Computed values

Mg<sub>3</sub>CaH<sub>4</sub>N<sub>4</sub> (P2, monoclinic) | SOGGA (remark: doubtful: the cell and its end members may not have kept one structure) | energy of mixing from MgHN and CaHN in the Ama2 structure 53.84 meV/atom